Computed values

At the HSE06@PBE level, a (010)-oriented surface of LiC₂HO₂ [P-1] (14.1 Å thick film) shows an electron affinity (EA) of 2.8 eV. According to PBEsol+DMFT, a (11-20)-oriented surface of chromium dinitride [P-6m2] (5.4 Å thick film) has a max. long-lived d moment (PM state) of 2.910 μB and an instantaneous d-shell moment (maximum over sites) of 3.236 μB. According to BLYP+D3(BJ), a (11-20)-oriented surface of indium gallium aluminum phosphide (InGa₂AlP₄) [P3m1] (3.9 Å thick film) (remark: doubtful: it includes the strain energy of another functional's geometry) has an E_surf of 0.9 J/m². At the GGA-PBEsol level, MnIr₃ intermetallic [P6₃/mmc] (remark: not the ground state) shows an elastic tensor component C13 of 189.9 GPa, an elastic tensor component C33 of 591.1 GPa, an elastic tensor component C44 of 123.0 GPa, a highest spin moment of any atom of 1.918 μB, a Poisson's ratio (Voigt–Reuss–Hill average) of 0.279 and a polycrystalline P-wave velocity of 5.228 km s⁻¹. At the PET-OMat-S (machine-learned potential) level, a (001)-oriented surface of V₂Al₃ intermetallic [P4₁32] (10.0 Å thick film) shows an E_surf of 1.7 J/m². At the r2SCAN+SOC level, hafnium zirconium nitride (Hf₆Zr₂N) [Fm-3m] (remark: doubtful: it includes the strain energy of another functional's geometry) shows a formation energy from the elements of -0.4 eV per atom. According to HSE, a (11-20)-oriented surface of mercury zinc selenide (HgZn₃Se₄) [P3m1] (6.1 Å thick film) has an E_surf of 0.3 J/m². At the SevenNet-l3i5 (machine-learned potential) level, Mg4ZnSTe3Se [P1] shows a mean atomic volume of 30 Å^3/atom.